* amorphous SiO2 surface with an OH density of 4.1 nm⁻², reaction [C2F3O2]* + Ru(EtCp)2 → EtCp* + [C2F3O2]Ru(EtCp) (Ru(EtCp)2 = bis(ethylcyclopentadienyl)ruthenium) at a full inhibitor layer of CF3COOH (bound by CF3COOH + OH* → C2O2F3* + H2O; 3.4 per nm²), less one molecule per cell,, 1.45 nm² cell: ωB97M-V//r2SCAN+rVV10 (remark: not checked against measurements; a higher saddle may lie on the way; from a constrained structure, not a true saddle; one patch of a glass that a learned potential made; the slab has a lower form) apparent activation energy relative to the separated reactants 1.74 eV, activation energy from the adsorbed state 2.67 eV
* bare Ru(0001) surface, reaction MoCl5 → MoCl4* + Cl* at a full inhibitor layer of acetic acid (bound by AcOH → C2H3O2* + ½ H2; 7.6 per nm²), less one molecule per cell,, 1.57 nm² cell: rev-vdW-DF2//r2SCAN+rVV10 (remark: not checked against measurements; from a constrained structure, not a true saddle; the inhibitors move aside, over an unknown barrier; the top may be a constrained point on the way into the layer) apparent activation energy relative to the separated reactants -0.71 eV, ΔE‡ shift of the TS level by the inhibitor (inhibited − uninhibited, best site on each) 4.37 eV
* NH2/NH-terminated amorphous Si3N4 (4.3 NH2/nm², 4.3 NH/nm²), reaction N-H* + Hf(NO3)4 → N-Hf(NO3)3* + HNO3 at a full inhibitor layer of acetic acid (bound by AcOH + NH2* → C2H3O2* + NH3; 4.3 per nm²), 1.16 nm² cell: optB88-vdW//r2SCAN+rVV10 (remark: not checked against measurements; from a constrained structure, not a true saddle; its edge-sharing tetrahedra may be unusually reactive; one patch of a glass that a learned potential made; the slab has a lower form) apparent activation energy relative to the separated reactants 0.38 eV, activation energy from the adsorbed state 1.79 eV, ΔE‡ shift of the TS level by the inhibitor (inhibited − uninhibited, best site on each) 1.20 eV
* amorphous MgAl2O4, reaction Al-O + H2O → Al-OH + H-O of one molecule with one Al-O bond, mean over 2 typical bonds: PBE0-D3(BJ) on r2SCAN+rVV10 geometries (remark: barely checked against measurements; a learned potential made the glass; probably about 0.2 eV too low, to judge by coupled cluster on molecules; the search is unsure in glasses with a metal; many such bonds gave no path; the molecule may have easier ways to react; at some sites the attacked bond doesn't fully break; at some sites a higher saddle may lie on the way) ETS (vs. free gas + empty glass) 1.72 eV
* amorphous HfO2 surface with an OH density of 6.7 nm⁻², reaction [C4H4N]* + HfCl4 → Cl* + [C4H4N]HfCl3 at a full inhibitor layer of pyrrole (bound by pyrrole + OH* → C4H4N* + H2O; 3.3 per nm²), 1.19 nm² cell: r2SCAN+rVV10 (remark: not checked against measurements; from a constrained structure, not a true saddle; one patch of a glass that a learned potential made; the products lie above the transition state) apparent activation energy relative to the separated reactants -0.48 eV
* amorphous Al2O3 with 7.2 OH per nm², reaction O-H* + Mo(PhEt)2 → O-Mo(PhEt)(PhEt·H)* (Mo(PhEt)2 = bis(ethylbenzene)molybdenum) at a full inhibitor layer of (dimethylamino)trimethylsilane (bound by SiMe3(NMe2) + H* → SiC3H9* + C2H7N; 2.7 per nm²), less one molecule per cell,, 1.11 nm² cell: r2SCAN+rVV10 (remark: not checked against measurements; one patch of a glass that a learned potential made; the slab has a lower form) apparent activation energy relative to the separated reactants 0.77 eV, ΔE‡ shift of the TS level by the inhibitor (inhibited − uninhibited, best site on each) 0.50 eV, final-state energy with products adsorbed, relative to reactants at infinite separation 0.16 eV
* bare Cu(111) surface, reaction [C2H5O]* + RuCp2 → C5H5* + [C2H5O]Ru(C5H5) (RuCp2 = bis(cyclopentadienyl)ruthenium) at a full inhibitor layer of ethanol (bound by EtOH → C2H5O* + ½ H2; 4.7 per nm²), less one molecule per cell,, 1.48 nm² cell: optB88-vdW//r2SCAN+rVV10 (remark: not checked against measurements; a lower path may exist; an inhibitor lifts off the surface, over an unknown barrier; from a constrained structure, not a true saddle; the true top may be higher) apparent activation energy relative to the separated reactants 1.97 eV, activation energy from the adsorbed state 2.73 eV
* Cu2O(100) with 5.6 bridging OH per nm² (a model of copper's native oxide), reaction [C4H9O3P]H* + Ru(EtCp)2 → [C4H9O3P]Ru(EtCp)* + EtCpH (Ru(EtCp)2 = bis(ethylcyclopentadienyl)ruthenium) at a full inhibitor layer of butylphosphonic acid (bound by BuPO3H2 + OH* → PC4H10O3* + H2O; 5.6 per nm²), 1.43 nm² cell: rev-vdW-DF2//r2SCAN+rVV10 (remark: not checked against measurements; a surface atom is drawn up, over an unknown barrier; from a constrained structure, not a true saddle) apparent activation energy relative to the separated reactants 8.03 eV